formula  symmetry  system  theory  remark  highest phonon wavenumber at q = 0 (without LO–TO splitting) [1/cm]
Ta3W4Ti  #25  -  EAM (force field)  without LO-TO splitting  372
Cd2HgZnTe4  #156  +6.75% shear deformation between [0001] and [11-20]  HISS  without LO-TO splitting  182
HfRhNiZn  #119  -  DFT-HSE06  without LO-TO splitting  198
Hf2GaPb3  #115  at 3 GPa  DFT-r2SCAN  without LO-TO splitting  158
SbInSe2Te  Cm  on the lattice of SbGaSe2Te  r²SCAN+D3(BJ)  without LO-TO splitting  220
GaB2  P6/mmm  -  DFT-HSE06  without LO-TO splitting  916
RbTaF3  #221  -  DFT-HSE06  without LO-TO splitting  431
HfSnSe2Te2  #12  (100)-plane biaxial strain: +2%, cell clamped out of plane  rVV10  without LO-TO splitting  172